Computed values

dried non-crystalline SiO2 with strained, surface-exposed Si and free OH at an areal density of 1.4 nm⁻², O atom (bonded to C and Si, and to Si of the surface) of intact adsorbed SiPh(OMe)3, surface coverage 0.69 nm⁻² / PBEsol ΔSCF on r²SCAN+rVV10 geometries (remark: its lab check passed, but had no case like this; one small patch, and a learned potential made the glass; the surface is metastable, as it has a lower form; at best metastable, as a reacted form is lower) / O 1s BE (vs. E_vac of the adsorbate-free surface, one-point calibration to experiment) 540.00 eV / EB(O 1s) − EB(substrate O 1s) 1.83 eV
pristine monoclinic HfO2(001), surface O atom (bonded to 2 Hf, and to Si of the adsorbate; 0.1 Å above the adsorbate-free surface's top heavy atom) beside reacted SiMe3(NHSiMe3) (split into C3H10NSi (on Hf) and C3H9Si (on O)), surface coverage 0.95 nm⁻² / PBEsol ΔSCF on r²SCAN+rVV10 geometries (remark: its lab check passed, but had no case like this; the surface is metastable, as it has a lower form; other products may be lower) / O 1s BE (vs. E_vac of the adsorbate-free surface, one-point calibration to experiment) 536.96 eV / EB(O 1s) − EB(substrate O 1s) 0.78 eV
amorphous Al2O3 surface with OH at an areal density of 7.2 nm⁻², O atom (bonded to C and Si; accepting an H bond from O) of intact adsorbed SiPh(OMe)3, surface coverage 0.45 nm⁻² / PBEsol ΔSCF on r²SCAN+rVV10 geometries (remark: its lab check passed, but had no case like this; one small patch, and a learned potential made the glass; the surface is metastable, as it has a lower form) / O 1s BE (vs. E_vac of the adsorbate-free surface, one-point calibration to experiment) 538.28 eV / EB(O 1s) − EB(substrate O 1s) 2.24 eV
ZnO(0001) (wurtzite, hydroxylated, 5.6 bridging OH/nm²), surface O atom (bonded to Zn, and to Si of the adsorbate; accepting an H bond from O; 0.6 Å above the adsorbate-free surface's top heavy atom) beside reacted SiH4 (split into SiH3 (on O) and H (on Zn)), surface coverage 0.92 nm⁻² / PBEsol ΔSCF on r²SCAN+rVV10 geometries (remark: its lab check passed, but had no case like this; the slab has an unscreened polarization field; the slab's own field lowers the top's lines by roughly 0.2 eV against the substrate's; other products may be lower) / O 1s BE (vs. E_vac of the adsorbate-free surface, one-point calibration to experiment) 533.69 eV / EB(O 1s) − EB(substrate O 1s) 0.16 eV
pristine monoclinic ZrO2(001), O atom (in ClMoO2; bonded to Mo, and to Zr of the surface; O-Mo 1.77 Å, O-surface Zr 2.20 Å) of reacted MoO2Cl2 (split into ClMoO2 (on O and Zr) and Cl (on Zr)), surface coverage 0.93 nm⁻² / HSE06 ΔSCF on r²SCAN+rVV10 geometries (remark: its lab check passed, but had no case like this; the surface is metastable, as it has a lower form; other products may be lower) / O 1s BE (vs. E_vac of the adsorbate-free surface, one-point calibration to experiment) 536.27 eV / EB(O 1s) − EB(substrate O 1s) 0.59 eV
bare hexagonal La2O3(0001), surface O atom (bonded to H and 3 La; 0.5 Å above the adsorbate-free surface's top heavy atom) beside reacted EtSH (split into C2H5S (on La) and H (on O)), coverage 0.83 per nm² / HSE06 ΔSCF on r²SCAN+rVV10 geometries (remark: its lab check passed, but had no case like this; other products may be lower; a little less sure, as it converged slowly) / O 1s BE (vs. E_vac of the adsorbate-free surface, one-point calibration to experiment) 536.09 eV